First-principles data

ordered Ga₁.₅Al₀.₅O₃ in Cm
functional: DFT-HSE06
cell volume per atom: 10.2 Å^3/atom